amorphous InGaZnO4 of low density (4.75 g/cm³), O atom (bonded to 3 In; 2.94 Å from the defect) at an O vacancy holding two H (charge 0; as two H on metals; the missing O was bonded to 2 In, 1 Ga and 1 Zn; nearest metals In at 2.0 Å, Ga at 2.3 Å, In at 2.5 Å, Zn at 2.5 Å and Zn at 3.4 Å) by HSE06 on r2SCAN geometries (remark: such values missed their lab check; a learned potential made the glass) -> ¹⁷O NMR quadrupolar coupling parameter C_Q 5.81 MHz